compound	space group	method	result
Y2Ni4Sn3 intermetallic	Cmce, no. 64	r2SCAN	plasma frequency 2.95 eV; rms Fermi velocity 3.53 ×10⁵ m/s; resistivity times mean free path 21.5 ×10⁻¹⁶ Ω m²; lowest plasma frequency 2.81 eV; highest plasma frequency 3.11 eV; resistivity times mean free path along best axis 20.1 ×10⁻¹⁶ Ω m²
NaInCr2O8·2H2O	C2/m	r²SCAN + spin-orbit coupling	valence spin splitting 0.00 meV; valence spin splitting coefficient α 0.00 eV Å; conduction spin splitting 0.00 meV; conduction spin splitting coefficient α 0.00 eV Å
YScNiRu intermetallic	P4mm, no. 99	r2SCAN	electrons per atom (filled shells, Ru 4d) 7.5; band centre from the Fermi level (filled shells, Ru 4d) -1.99 eV
potassium cadmium palladium chloride KCdPdCl6	C2, no. 5	r²SCAN+rVV10	energy above hull 64 meV/atom; cohesive energy 2.88 eV/atom; density 3.16 g/cm³
dysprosium palladium germanide DyPd2Ge2	I4/mmm, no. 139	r2SCAN	plasma frequency 5.51 eV; rms Fermi velocity 6.89 ×10⁵ m/s; resistivity times mean free path 11.5 ×10⁻¹⁶ Ω m²; lowest plasma frequency 4.66 eV; highest plasma frequency 6.91 eV; resistivity times mean free path along best axis 7.77 ×10⁻¹⁶ Ω m²
gallium uranium bromide GaUBr6	C2/m, no. 12	r²SCAN+rVV10	largest spin moment within a sphere 1.29 μB
Cd2Na2Se2S	C2/m, no. 12	r²SCAN+rVV10 shifted to the HSE06 gap	refractive index at 589 nm (at 22° from a) 2.41; refractive index at 589 nm (along b) 2.43; refractive index at 589 nm (at 47° from c) 2.51
MoRhIr2 intermetallic	Amm2, no. 38	r2SCAN	plasma frequency 4.93 eV; rms Fermi velocity 4.61 ×10⁵ m/s; resistivity times mean free path 10.0 ×10⁻¹⁶ Ω m²; lowest plasma frequency 4.65 eV; highest plasma frequency 5.21 eV; resistivity times mean free path along best axis 9.36 ×10⁻¹⁶ Ω m²